## Hf2S3Se (space group C2/m)
rVV10 results
calculated energy band gap: 0.69 eV

## BaLa2ZnSe5 (space group I4/mcm)
B3LYP results
calculated energy band gap: 2.21 eV

## Hf4ZrS9Te (space group P3m1), +3% strain along [11-20], no Poisson relaxation
optB88-vdW results
electronic density of states near the Fermi level (within about 0.4 eV): 0.226 states/eV per atom
strain energy: 8.175 meV per atom
axial stress under uniaxial loading (tensile positive): 3.796 GPa

## rock-salt CaO, shear strain of +3.6% between the [110] and [001] directions
B3LYP results
calculated energy band gap: 5.58 eV
experiment: unstrained CaO (Fm-3m): band gap 6.9 eV (direct, from optical data)

## RbCsCaH4 (space group I4mm)
evGW0@r2SCAN results
calculated energy band gap: 6.18 eV

## In4PbS3 (space group I4/mmm)
N12 results
calculated energy band gap: 0.00 eV

## Cs2K2TiTe4 (space group C222)
MACE-MPA-0 (machine-learned potential) results
ΔEf: -0.96 eV per atom

## AgMnO2 (space group C2/m), +2% biaxial strain in the (100) plane
TPSS results
remark: not the ground state
electronic density of states near the Fermi level (within about 0.2 eV): 0.088 states/eV per atom
DOS spin polarization near EF: 84.87 %
highest spin moment of any atom: 3.623 μ_B

## Al3As2Sb (space group P3m1)
PET-MAD-S 1.6 (machine-learned potential) results
ΔEf: -0.45 eV per atom

## InAlN2 (space group R-3m), at 3 GPa
PBEsol+D3(BJ) results
V/N: 10.1 Å³/atom

## NbPtS2Se2 (space group P-3m1)
HSE06+D3(BJ) results
remark: without LO-TO splitting
top zone-centre optical mode: 397 cm-1

## Zn4SSeTe2 (space group Cm), -1.5% uniaxial strain along [010]
PBEsol results
strain energy: 1.280 meV per atom
axial stress under uniaxial loading (tensile positive): -1.135 GPa